compound & space group & case & method & shortest C-Al distance [Å] \\
\hline
CuAl2 & I4/mcm & Mn-C pair (Mn on Cu's site and interstitial C), θ phase structure, 96-site supercell, 5.69 Å apart, sharing no host neighbours, C beside 4 Al & r2SCAN meta-GGA & 1.96 \\